When the reaction O-[C3H9Si]* + Hf(NMe2)4 → O-Hf(NMe2)3* + [C3H9Si]NMe2 (Hf(NMe2)4 = tetrakis(dimethylamido)hafnium) at a full inhibitor layer of hexamethyldisilazane (bound by SiMe3(NHSiMe3) + H* → SiC3H9* + SiC3H11N; 2.5 per nm²), less one molecule per cell, on amorphous HfO₂ with 6.7 OH/nm² (10 Pa gas pressure, 1.19 nm² cell) is calculated with transition-state theory on optB88-vdW//r2SCAN+rVV10 (remark: not checked against measurements; from a constrained structure, not a true saddle; one patch of a glass that a learned potential made; other bonds change too; with estimated vibrations), the log10 of the site-normalised net rate (s⁻¹) at 150 °C, parallel reactions not considered is -5.5, the log10 of the site-normalised net rate (s⁻¹) at 250 °C, parallel reactions not considered is -5.8 and the log10 of the site-normalised net rate (s⁻¹) at 350 °C, parallel reactions not considered is -6.1.
We ran r2SCAN on HSE06 geometries on the complex formed by an interstitial hydrogen atom and a missing silicon atom in low quartz (SiO₂) (charge state -2, total spin 1/2, approximate point group C1) and found that its integrated spin density summed over all H sites is 0.00 electrons, its integrated spin density summed over all O sites is 1.00 electrons and its integrated spin density summed over all Si sites is -0.01 electrons.
When the reaction Hf(MeCp)2Me(OMe) → Hf(MeCp)2(OMe)* + Me* (Hf(MeCp)2Me(OMe) = methoxo(methyl)bis(methylcyclopentadienyl)hafnium) at a full inhibitor layer of 3-hexyne (bound by hexyne → C6H9* + ½ H2; 3.2 per nm²), less one molecule per cell, on pristine Ru(0001) (1.57 nm² of surface per supercell) is calculated with rev-vdW-DF2//r2SCAN+rVV10 (remark: not checked against measurements; a product has no bond to the surface, and might desorb), the final-state energy with products adsorbed, relative to reactants at infinite separation is 0.27 eV.
We ran r2SCAN meta-GGA on a Ga atom (neighbours O at 1.84, 1.87 and 1.87 Å; H at 1.62 Å; nearest metal Zn at 3.16 Å; 1.62 Å from the defect) at an O vacancy holding two H (charge 0; as two H on metals; the missing O was bonded to 2 In, 1 Ga and 1 Zn; nearest metals In at 2.0 Å, Ga at 2.3 Å, In at 2.5 Å, Zn at 2.5 Å and Zn at 3.4 Å) in low-density non-crystalline InGaZnO₄ (mass density 4.75 g/cm³) (remark: not checked against measurements; a learned potential made the glass; with the core hole its sign may differ) and found that its initial-state Ga 1s core-level binding energy shift relative to the Ga average in the defect-free film is 0.29 eV and its change in the atom's initial-state Ga 1s binding energy on introducing the defect is 0.08 eV.
We ran r2SCAN meta-GGA on Cu substituting for Ru at the Σ5 (310)[001] symmetric tilt grain boundary in CsCl-type RuAl (1.18 solute atoms per nm²) (remark: the solute's site lies off the boundary plane) and found that its nearest-neighbour Cu–Al spacing (minimum) is 2.35 Å, its nearest-neighbour Cu–Ru spacing (minimum) is 2.54 Å, its q_Bader(Cu solute) is -0.37 e and its extra boundary-normal displacement of the grains compared with the clean boundary (positive = expansion) is -0.01 Å.
We ran rev-vdW-DF2 on MoOCl₃(a) + SiH₃(a) → MoOCl₂(a) + SiH₃Cl(a) on a Mo(110) surface (remark: this method puts whole depositions too far uphill) and found that its ΔrE for separately adsorbed species is 0.63 eV.
When the reaction O-H* + CoCp2 → O-Co(C5H5)* + CpH (first ligand exchange) on hydroxylated α-Al2O3(0001), with 15.3 bridging OH per nm² (1.37 nm² cell) is calculated with transition-state theory on r2SCAN+rVV10 (remark: this method missed its lab check on barriers; a higher saddle may lie on the way; a lower path may exist; a spin crossing wasn't calculated; its electronic state is in doubt; the path was followed in a higher electronic state), the log k (base 10, s⁻¹) referenced to the adsorbed state, T = 100 °C is -18.1, the log k (base 10, s⁻¹) referenced to the adsorbed state, T = 200 °C is -11.6, the log k (base 10, s⁻¹) referenced to the adsorbed state, T = 300 °C is -7.4 and the log k (base 10, s⁻¹) referenced to the adsorbed state, T = 400 °C is -4.4.
We ran PBEsol ΔSCF on r2SCAN+rVV10 geometries on a B atom (in C2H6B; bonded to 2 C, and to Si of the surface) of reacted BMe3 (split into C2H6B (on Si) and CH3 (on Si)) on clean Si(100)-p(2×2) with buckled dimers (surface coverage 0.85 nm⁻²) (remark: its lab check passed, but had no case like this; other products may be lower; less sure, as electrons probably drifted into a level that the hole pulls down) and found that its binding energy Eb of the boron 1s level with respect to the vacuum level of the surface without adsorbates (calibrated to one measured line) is 194.50 eV.
We ran ωB97M(2) with measured sublimation enthalpies and rev-vdW-DF2's formation energy of the solid on the reaction 19/3 AlI3(g) + 5 NiCl2(g) → Ni5Al3(s) + 10/3 AlCl3(g) + 19/2 I2(g) (remark: the same calculation in ωB97M-V missed its lab check) and found that its reaction enthalpy at 298 K is -0.09 eV.